First-principles data

- AlN(10-10), with one NH2 on each top Al and one H on each top N, after replacing 6.5 NH2 per nm² by Cl, reaction NH2(surface) + HCl(g) → Cl(surface) + NH3(g), surface unit cell of 0.93 nm²: RPA@PBEsol//r²SCAN+rVV10 (remark: not checked against measurements) mean reaction energy between zero coverage and this coverage -0.81 eV
- intermediate in the gas-phase formation of TaBr₄Cl and AlBrCl₂ from TaBr₅ and AlCl₃ via ligand exchange, on the singlet surface, new bonds made with the old ones still present: PW6B95-D3(BJ)//ωB97X-D3(BJ) (remark: not checked against measurements) enthalpy change from the free reactants at 298 K -103.4 kJ mol⁻¹
- 4H-SiC (P63mc), Y on Si's site, 4H polytype, charge 0, spin 1/2, on the quasi-cubic site of Si, about Cs symmetry, nucleus: C with 4 Si at 1.86 to 1.90 Å, 2.72 Å from the atom with the most spin, mean of 2 alike: DD-PBE0 on HSE06 geometries ¹³C isotropic hyperfine parameter a_iso 11.4 MHz, dipolar part of the ¹³C hyperfine interaction, (A∥ − A_iso)/2 6.85 MHz, ∫(ρ↑ − ρ↓) dV over the atom's Voronoi cell 0.059 electrons
- wz-GaN:Ca,Ti with 16.7% Ca and 16.7% Ti as percentages of all cation sites, zero stress, single Ga₃₂Ca₈Ti₈N₄₈ SQS, monodomain state: r²SCAN+rVV10 frozen-ion piezoelectric stress coefficient e33 -0.89 C/m², internal-relaxation part of the piezoelectric stress coefficient e33 2.05 C/m², clamped-ion elastic stiffness constant c33 363 GPa
- zinc-blende InP (F-43m), interstitial O, neutral: HSE (remark: rough, as an atom is too loosely held to be harmonic) on-site spring constant k_min of oxygen in the most compliant direction 0.8 eV/Å², intermediate principal value of the onsite force-constant tensor Φ_ii of the oxygen atom 3.4 eV/Å², O self-force constant along the stiffest principal axis 45.5 eV/Å²
- isolated Fe adatom on graphene: rev-vdW-DF2 (remark: the same calculation in r2SCAN+rVV10 missed its lab check on barriers; assumes that the spin changes freely along the path; functionals disagree on its spin) E_d (hopping, easiest direction) 0.411 eV
- fluorinated α-Al2O3(0001), with 10.2 F per nm², reaction Al* + F* + Hhfac(g) → Al(hfac)* + HF(g) at a top Al atom (originally bonded to 3 F and 3 O), in a rebuilt form of the surface, 1.37 nm² cell: r²SCAN+rVV10 (remark: not checked against measurements; the starting site has a lower form; the surface has many rebuilt forms, and lower ones may exist) ligand uptake energy (negative = exothermic) -1.14 eV
- ferroelectric t-BaTiO₃(001) (P4mm) between (001)-oriented aluminum plates with no voltage across them, 17 cation planes thick, ending in BaO, fcc Al strained to fit the film, abrupt single-domain model: TASK on r²SCAN+rVV10 geometries (remark: not checked against measurements; an electrode reconstructed; sensitive to spin; carriers spilled into the film in r2SCAN+rVV10, so barriers and fields reflect a pinned band edge, not the interface; rough, as the potential in the film isn't linear) through-thickness electric field in the film (positive along P, negative against it) -0.1 MV/cm
- fourth transition state in the aqueous cleavage of the Si-N bond of Si(NH2)3-NHSiH3 (a cluster model of silicon nitride) by acid hydrolysis with H3O⁺, 3 further explicit waters, etchant at 1 mol/L, associative path; at this point: 3 H transfers: B3LYP-D4/C-PCM Si–N(leaving group) distance 1.769 Å, modulus of the imaginary frequency ω_i 980 cm-1
- isolated S⁰–La⁰ atom pair, lowest unrestricted SCF solution located: scalar-relativistic r²SCAN N↑ − N↓ at 1.3 Å separation 3, N↑ − N↓ at 1.6 Å separation 1, N↑ − N↓ at 1.8 Å separation 1, N↑ − N↓ at 2 Å separation 1, N↑ − N↓ at 2.2 Å separation 1
- substrate-free 1L h-BN with one adsorbed In atom: HSE (remark: the electrons may not be bound; the conduction band edge is a weakly bound state; a charge is only barely stable; such values missed their lab check) (0/−1) thermodynamic transition level below the conduction band edge 0.07 eV
- aqueous conversion of [WO(C3H4O3)(OH)2(H2O)] (distorted octahedral, singlet, ligand bound by 1 alcohol O and 1 carboxyl O) to [WO2(C3H5O3)(OH)(H2O)] (octahedral, singlet, ligand bound by 1 alcohol OH and 1 carboxyl O, protonated at coordinated alcohol O), balanced by liquid water; ligand, in any protonation state: L-lactate: PBE0-D3(BJ)/SMD//B3LYP-D4 with no outer waters (remark: not checked against measurements) standard free energy change ΔG° at 25 °C 14.5 kJ mol⁻¹
- gaseous NbFCl3⁺, cation of: trichlorofluoroniobium: ωB97M-V//ωB97X-D3(BJ) ground state multiplicity M 1
- amorphous SiO2 with 4.1 OH per nm², Mo atom (in C8H18MoN2; bonded to 2 N, and to 2 O of the surface) of the adsorbed product of the step O-H* + O-Mo(NtBu)2(NMe2)* → (O)2Mo(NtBu)2* + HNMe2 (earlier: Mo(NtBu)2(NMe2)2 binds at O-H and loses NMe2 as HNMe2), coverage 0.69 per nm²: HSE06 ΔSCF on r²SCAN+rVV10 geometries (remark: its lab check passed, but had no case like this; one small patch, and a learned potential made the glass; the surface is metastable, as it has a lower form; its calibration, in a metal, may not carry over; the product may have lower forms; less sure for a transition metal in a compound) Mo 3d5/2 XPS peak position on a binding-energy scale zeroed at the adsorbate-free surface's vacuum level and calibrated with one measured line 237.40 eV
- wurtzite AlN:Si with 6.25% cation-site substitution and 2.08% of cation sites vacant for charge compensation, (0001) monodomain film, in-plane biaxial strain +2%, a single quasi-random Al₄₄Si₃N₄₈ configuration: r²SCAN+rVV10 frozen-ion piezoelectric stress coefficient e33 -0.33 C/m², internal-relaxation part of the piezoelectric stress coefficient e33 2.24 C/m², clamped-ion elastic stiffness constant c33 441 GPa
- HfCl₄ on H-terminated Si₀.₅Ge₀.₅(100)-(2×1), with one H per dimer atom, 0.82 intact molecules per nm²: r²SCAN+rVV10 (remark: one random arrangement of the alloy) Q_Bader(adsorbate), net -0.07 e, shift in the local vacuum level above the surface upon adsorption 0.41 eV
- clean (111) surface of copper, Cl atom (in Cl2OP; bonded to P, and to Cu of the surface) of reacted POCl3 (split into Cl2OP (on Cu) and Cl (on Cu)), 1.14 nm⁻² coverage: RPBE ΔSCF on r²SCAN+rVV10 geometries (remark: not checked against measurements; other products may be lower) ΔE_B(Cl 2p3/2) relative to P-bonded Cl in POCl₃ gas with the surface's pre-adsorption work function added -3.72 eV
- free-standing (111) slab of polar orthorhombic (Pca21) HfO₂ with 5 cation layers, polar direction [001], N substituting for lattice O (positive face) and adsorbed H⁺ (negative face), each at 1 per 45 Å² cell: r²SCAN on r²SCAN+rVV10 geometries (remark: not checked against measurements; sensitive to the arrangement of H) E_vac at the face with positive polarisation charge referenced to E_vac at the face with negative polarisation charge 0.37 eV
- dissociation of adsorbed SiH into adsorbed H and Si on Mo(110) with 10.7 preadsorbed F atoms per nm², 1.12 nm² surface supercell: rev-vdW-DF2 (remark: this method missed its lab check on clean surfaces' barriers; the layer rearranges into a higher form than its reference, and a lower one may exist; the layer has a lower arrangement that the search missed; the saddle is mainly another motion than the bond's breaking) forward barrier E_a,fwd, referenced to the adsorbed reactant 0.26 eV, transition-state energy relative to the separately adsorbed products 0.43 eV
- low-density amorphous InGaZnO₄ (5.53 g/cm³), O atom (bonded to 1 In, 1 Ga and 1 Zn at 1.85 to 2.17 Å), sample 1, generated by quenching, no defect introduced: LAK on r²SCAN geometries (remark: such values missed their lab check; a learned potential made the glass) electric quadrupole coupling constant C_Q of the O-17 nucleus 3.60 MHz
- gas-phase dissociative electron attachment e⁻ + Sn(vinyl)2 → Sn(vinyl) + C2H3⁻: PBE0-D3(BJ)//ωB97X-D3(BJ) (remark: not checked against measurements) thermochemical threshold E_th(0 K) 2.20 eV
- the C11b MoSi2(110) / 28.2 O atoms per nm² / C11b MoSi2(110) junction, listed from the bottom up, close-packed rows parallel: r²SCAN (remark: this method missed its lab check; an idealized interface; the parted faces rebuild; a lower structure may exist) W_sep at the weakest cut 0.96 J m-2
- HfO₂:(Al,Ta) in the polar Pca2₁ phase, on 3.12% and 3.12% of cation sites respectively, fully relaxed, single Hf₃₀AlTaO₆₄ SQS: HSE (remark: not checked against measurements) mean optical dielectric constant 4.42
- bare tungsten(110), reaction Mo(PhEt)2 → C16H19Mo* + H* (by C-H scission; Mo(PhEt)2 = bis(ethylbenzene)molybdenum) at a full inhibitor layer of acetylacetone (enol) (bound by Hacac → C5H7O2* + ½ H2; 2.7 per nm²), less one molecule per cell,, 1.48 nm² supercell, gas pressure 10 Pa: transition-state theory on optB88-vdW//r²SCAN+rVV10 (remark: not checked against measurements; with estimated vibrations) Arrhenius activation energy referenced to the adsorbed state at 250 °C 0.05 eV, log k (base 10, k in s⁻¹) for the surface reaction from the adsorbed state at 250 °C 12.6, log10(k_rev/s⁻¹) at 250 °C 3.1, log10 of the reactive uptake coefficient at 250 °C 0.0